Computed values

Within harmonic transition-state theory on r2SCAN+rVV10//rev-vdW-DF2, the reaction cyclo[C(CH)CHCHCHCH]* + O* → cyclo[C(C)CHCHCHCH]* + OH* on Ir(111) (remark: the same calculation in rev-vdW-DF2 missed its lab check on barriers) is found to have a common logarithm of the rate constant of the forward reaction in s⁻¹ per site, at 200 °C and unit coverages of -0.7, a common logarithm of the rate constant of the forward reaction in s⁻¹ per site, at 300 °C and unit coverages of 1.8, a common logarithm of the rate constant of the forward reaction in s⁻¹ per site, at 400 °C and unit coverages of 3.5 and a log10 of the backward rate constant in site⁻¹ s⁻¹ at 300 °C and unit coverages of 3.7. Within harmonic transition-state theory on rev-vdW-DF2, the surface reaction CHICO* + O* ⟶ CICO* + OH* on the Ru(0001) slab (remark: this method missed its lab check on barriers; further bonds break past the saddle) is found to have a common logarithm of the rate constant of the forward reaction in s⁻¹ per site, at 200 °C and unit coverages of -30.0, a common logarithm of the rate constant of the forward reaction in s⁻¹ per site, at 300 °C and unit coverages of -22.0 and a common logarithm of the rate constant of the forward reaction in s⁻¹ per site, at 400 °C and unit coverages of -16.4.